Computed values

- gas-phase reaction AsH2Et → AsH3 + C2H4: ωB97M-V//PBE0-D3(BJ) (remark: not checked against measurements) reaction enthalpy ΔH_r at T = 298 K 97.7 kJ/mol, ΔG (298 K, 1 bar) 56 kJ/mol, ΔG (500 K, 1 bar) 28 kJ/mol, ΔG (700 K, 1 bar) 0.0 kJ/mol
- bare surface of amorphous HfO2, reaction HfCl4 → HfCl3* + Cl* (dissociative adsorption), cell area 1.19 nm²: RPBE//r2SCAN+rVV10 (remark: not checked against measurements; includes a rearrangement of the surface; one patch of a glass that a learned potential made) adsorption energy E_ads of the reactant (negative = exothermic) -0.84 eV
- amorphous In-Ga-Zn oxide (In:Ga:Zn = 2:3:1), O atom (bonded to 2 In and 1 Ga; 2.61 Å from the defect) at interstitial H (charge -1; as H on metal; nearest metals Ga at 1.6 Å, Zn at 1.7 Å, Ga at 2.5 Å, Ga at 3.0 Å and In at 3.0 Å): r²SCAN (remark: not checked against measurements; a learned potential made the glass; usually not the lowest form at this charge; includes a lasting rearrangement of the glass; without the cell's charged background, about 0.2 eV higher per unit of positive charge; with the core hole its sign may differ) initial-state chemical shift of the O 1s binding energy from its mean in the defect-free film -0.42 eV, initial-state O 1s core-level shift (CLS) from the same atom's binding energy in the pristine structure 0.25 eV
- CuAl2 (space group I4/mcm), bound Br–vacancy pair, with the vacancy on the Cu site,, Br neighbors: 6 Al + 2 Cu, one Al relocated (Al site → Cu site), incl. vacancy formation energy, μ(Br) from HBr (reactant) and H2 (product), μ(Cu) from elemental Cu: PBEsol on rescaled r2SCAN geometries (remark: not checked against measurements) solution energy without ZPE correction 2.87 eV, E_sol incl. r2SCAN ZPE 2.87 eV
- chlorine adatom layer on the silicon-terminated NiSi2(111) surface, supercell area of 1.15 nm²: rev-vdW-DF2 (remark: the surface itself rearranges; may be far too high, as forms that rebuild the surface were set aside) work function at a coverage of 12.2 per nm² 5.50 eV, mean Bader partial charge summed over each adsorbate, at 12.2 adsorbates per square nanometer -0.66 e, work function at a coverage of 13.0 per nm² 5.49 eV, mean Bader partial charge summed over each adsorbate, at 13.0 adsorbates per square nanometer -0.66 e
- wurtzite AlN (space group P63mc), vacancy of Al next to a vacancy of N, charge -1, spin 1/2, about Cs symmetry, nucleus: Al with 3 N at 1.84 to 1.85 Å, with the most spin, mean of 2 alike: r2SCAN on HSE06 geometries ²⁷Al nuclear quadrupole coupling constant (NQCC) 19.1 MHz, atomic spin population (Voronoi partitioning) 0.250 electrons
- HfZrO4 (space group P21), indium incorporated on the hafnium sublattice, alloy with ordered site occupancies: DD-RSH-CAM (remark: this method missed its lab check) highest stable charge state 1 e, lower end of the stable charge-state range -1 e
- wurtzite ZnO (space group P63mc), Mg migration by the vacancy mechanism, path: the lowest for long-range travel within one plane, on Zn's site, paired with a vacancy of Zn, charge -2: HSE (remark: not checked against measurements) migration barrier 1.07 eV
- a-InGaZnO (In:Ga:Zn = 2:2:1), Zn atom (bonded to 4 O at 1.94 to 2.07 Å), quenched sample no. 4, free of defects: LAK on r2SCAN geometries (remark: such values missed their lab check; a learned potential made the glass) zinc-67 quadrupolar coupling C_Q 15.1 MHz
- a-SiO2 on monolayer MoS2, Si atom (bonded to 4 O at 1.61 to 1.64 Å; 1.9 Å into the amorphous SiO2 from the interface) in a stack: HSE06 on HSE06+D3(BJ) geometries (remark: one small model of the interface) net charge on Si from ground-state IAO population analysis 1.81 e
- the reactant complex of the gas-phase reaction Al(CH3CH(CH3)O)(CH3)2 + Si(O)(OSiH3)3 → Al(CH3C(CH3)O)(CH3)2 + Si(OH)(OSiH3)3, doublet; second reactant: a molecular model of a non-bridging oxygen, which is an Si-O radical; surface modeled: silica: ωB97X-D3(BJ) distance between the C and H atoms whose bond is broken in the reaction 1.11 Å, C–H Mayer BO (bond cleaved in the reaction) 0.91, distance between the O and H atoms that become bonded in the reaction 2.94 Å, Mayer bond order for the oxygen–hydrogen bond established in the course of the reaction 0.00
- Al5Mo (space group R-3c), no deviation from stoichiometry: PBEsol + transition-state theory with r2SCAN vibrations (remark: the same calculation in r2SCAN missed its lab check on diffusion in compounds; a lower path may exist) activation energy for net-transport (non-tracer) diffusion of Mo in the basal plane at 300 °C 4.69 eV, log10 of the mass-transport (not tracer) diffusion coefficient of Mo in cm²/s at 100 °C in the basal plane -61.8, log10 of the mass-transport (not tracer) diffusion coefficient of Mo in cm²/s at 300 °C in the basal plane -39.7, log10 of the mass-transport (not tracer) diffusion coefficient of Mo in cm²/s at 400 °C in the basal plane -33.6
- ZnCl2 adsorption complex on clean Cu(111), non-dissociative adsorption, θ = 1.14 nm⁻²: r2SCAN+rVV10 (remark: at best metastable, as a reacted form is lower in r2SCAN+rVV10) shortest Zn-Cu bond length between adsorbate and surface 2.43 Å, shortest Cl-Cu bond length between adsorbate and surface 2.41 Å, largest change in d(Zn–Cl) from the free to the adsorbed molecule 0.249 Å
- cubic InP (space group F-43m), iron incorporated on the indium sublattice, uncharged, 5 unpaired e⁻: HSE d_Fe–P (4 nearest P) 2.40 Å, Fe–P stretching force constant for the 4 nearest P neighbors 4.6 eV/Å²
- single Co atom on suspended single-layer 1H-MoSe2 with one V_Se in the top face, at the top of the penetration barrier: r2SCAN+rVV10 energy cost of deforming the sheet 4.31 eV
- SiH4 on 4H-polytype SiC(0001) whose top Si atoms each carry one H, non-dissociative adsorption, θ = 1.02 nm⁻²: RPA@PBEsol//r2SCAN+rVV10 (remark: not checked against measurements) adsorption energy E_ads (negative = exothermic) -0.09 eV
- single Mo adatom on one layer of pseudomorphic Ru on Ir(111): r2SCAN+rVV10 (remark: the program warned about an electronic state; the added element's arrangement is assumed) minimum adatom–Ru distance in the ground-state adsorption geometry 2.33 Å, height above the topmost atom of the clean surface at the most stable adsorption site 1.68 Å, QTAIM (Bader) charge at the minimum-energy site 0.53 e, adatom spin moment magnitude (Hirshfeld) at the preferred adsorption site 0.00 μ_B, hcp−fcc hollow-site energy difference -0.463 eV
- intermediate of the gas-phase oxidative addition Rh(EtCp) + SiH4 → RhH(EtCp)(SiH3), triplet state, old and new bonds both present: PW6B95-D3(BJ)//ωB97X-D3(BJ) (remark: not checked against measurements) H − H(separated reactants) at 298 K -110.4 kJ/mol
- amorphous InGaZnO4 (a-InGaZnO4), Zn atom (bonded to 5 O; 2.84 Å from the defect) at interstitial H (charge -1; as H on metal; nearest metals Zn at 1.6 Å, In at 2.1 Å, Zn at 2.8 Å, In at 3.0 Å and Ga at 3.3 Å): LAK on r2SCAN geometries (remark: such values missed their lab check; a learned potential made the glass; usually not the lowest form at this charge) zinc-67 quadrupolar coupling C_Q 21.4 MHz
- wurtzite GaN with Gd on 16.7% of the cation sites, (0001) film at -3% biaxial strain, one quasi-random Ga40Gd8N48 cell, lowest unconstrained path found for polarization reversal in 48 formula units: GGA-PBEsol (remark: not checked against measurements) polarization switching barrier 93.2 meV per formula unit
- α-cristobalite SiO2(101) with 4.9 single silanols per nm², F atom (bonded to Sn; accepting an H bond from O; one of 2 alike) of intact adsorbed SnF4, coverage 0.61 per nm²: r2SCAN on r2SCAN+rVV10 geometries ground-state q_Bader(F) -0.72 e, net Bader charge of the core-ionized fluorine atom, core-hole charge included 0.02 e, Bader electrons gained by the adsorbate upon core-hole creation (overestimates the charge transfer) 0.15
- Si (Fd-3m) with Al on 3.12% of the Si sites (1.5×10²¹ cm⁻³), periodic array of neutral dopants, at the undoped r2SCAN lattice, no spin-orbit coupling: LAK on r2SCAN geometries (remark: not checked against measurements) root-mean-square matrix element for hole scattering by dopants, multiplied by the cell volume, at wavevector transfer 0.82 Å⁻¹ and 0.32 eV from the band edge 110 eV Å³
- shorted BaTiO3 FeCAP (P4mm phase, (001) orientation) with RuO2-terminated SrRuO3(001) on both sides, 17 cation planes thick, ending in BaO, cubic perovskite SrRuO3 strained to fit the film, abrupt single-domain model, with Sr in place of all the outermost cations at its top interface, polarized away from the top interface: LDA on r2SCAN+rVV10 geometries (remark: not checked against measurements; sensitive to spin; a band edge may be pinned at the Fermi level; sensitive to spin in the reference capacitor) shift in the top-electrode electron injection barrier, referenced to the stoichiometric interface 0.06 eV
- W(110) (clean surface), reaction Ru(PhEt)(Et-chd) → C16H21Ru* + H* (by C-H scission; Ru(PhEt)(Et-chd) = (1-ethyl-1,4-cyclohexadiene)(ethylbenzene)ruthenium), 1.13 nm² surface unit cell, gas-phase pressure of 10 Pa: transition-state theory on rev-vdW-DF2//r2SCAN+rVV10 (remark: this method missed its lab check on sticking probabilities; crowded by its periodic images) log k_b (base 10, backward reaction, s⁻¹) at 250 °C 5.8, log10 of the reactive sticking probability at 250 °C 0.0
- gas-phase dissociative electron attachment e⁻ + HNsBu2 → CH3CHNHCH(CH3)CH2CH3⁻ + C2H5, parent molecule: di-sec-butylamine: PBE0-D3(BJ)//ωB97X-D3(BJ) (remark: not checked against measurements) thermodynamic energy threshold E_thr at 0 K 3.63 eV
- diffusion of the N self-interstitial along the (11-22) twin boundary in WC-type TaN: RPBE (remark: not checked against measurements) point-defect segregation energy from bulk TaN (negative if exothermic) -4.79 eV
- reactant complex of the gas-phase reaction Al(CH3CH(CH3)O)(CH3)2 + Si(OOH)(OSiH3)3 → Al(OOSi(OSiH3)3)(CH3)2 + CH3CH(CH3)OH, singlet; second reactant: a molecular model of a hydroperoxide; surface modeled: silica: ωB97X-D3(BJ) distance between the H and O atoms that become bonded in the reaction 1.60 Å, Mayer bond order for the hydrogen–oxygen bond established in the course of the reaction 0.14
- aqueous conversion of [Ti(C2O4)2(OH)2]²⁻ (distorted octahedral, singlet, ligand bound by 4 carboxyl O) to [TiO(C2O4)2(H2O)2]²⁻ (pentagonal bipyramidal, singlet, ligand bound by 4 carboxyl O), balanced by liquid water; ligand, in any protonation state: oxalate: r2SCAN-D4/SMD//B3LYP-D4 with no outer waters (remark: not checked against measurements) change in standard Gibbs free energy at 25 °C 37.6 kJ/mol
- N(Si)2 dangling-bond defect near the interfaces of Si3N4 with the polar faces of GaN, 5.2 Å into the amorphous Si3N4 from interface 1, the Ga face, (0001), of GaN against Si3N4, total charge 0, reaction: N• + H2 → N-H + H: r²SCAN (remark: one path at one site in one model; only H's modes are counted; not checked against measurements) zero-point energy contribution to the forward reaction barrier for hydrogen (¹H) -0.120 eV, zero-point vibrational energy (ZPVE) correction to the forward barrier height, deuterium case -0.085 eV, zero-point vibrational energy correction to the reverse activation barrier, ordinary hydrogen (¹H) -0.086 eV, zero-point energy correction to the reverse barrier for deuterium -0.061 eV, ΔE_ZPE (reaction, H) -0.034 eV, zero-point energy correction to the reaction energy, with deuterium -0.024 eV
- amorphous Ta2O5 with 4.7 OH/nm², reaction O-H* + Ru(tmm)(CO)3 → O-Ru(CO)3(tmm·H)* (Ru(tmm)(CO)3 = tricarbonyl(trimethylenemethane)ruthenium) at a full inhibitor layer of trimethoxy(propyl)silane (bound by Si(nPr)(OMe)3 + H* → SiC5H13O2* + CH4O; 1.6 per nm²), less one molecule per cell,, surface cell area 1.27 nm²: optB88-vdW//r2SCAN+rVV10 (remark: not checked against measurements; one patch of a glass that a learned potential made; the slab has a lower form) TS energy relative to separated reactants 0.22 eV, reaction barrier from the adsorbed state 1.04 eV, ΔE_TS = E_TS(with inhibitor) − E_TS(without inhibitor), best site on each surface 0.16 eV, reaction energy with the products still adsorbed, referenced to the separated reactants -1.13 eV
- polar orthorhombic (Pca21) ZrO2 with Gd on 6.25% of the cation sites and compensating vacancies on 1.56% of the O sites, (111) film, +2% biaxial strain, Zr30Gd2O63 SQS cell, homogeneous polarization switching via the tetragonal phase: r²SCAN (remark: the same calculation in r2SCAN+rVV10 missed its lab check; the tetragonal structure is distorted; real films switch at far lower fields) E_c,int from the path's maximum slope, forward direction 8.6 MV/cm, backward intrinsic coercive field (maximum-slope estimate from the switching path) 7.3 MV/cm
- reaction AlCpCl* → AlCl* + (Cp)* on Al/Rh-terminated RhAl(110): rev-vdW-DF2 stretched Al-C bond length in the TS geometry (bond breaking) 2.75 Å, ν_imag of the transition state (magnitude, slab frozen) 137 cm⁻¹, net QTAIM charge on the adsorbate in the transition state 0.43 e, zero-point energy correction to the forward activation energy -0.02 eV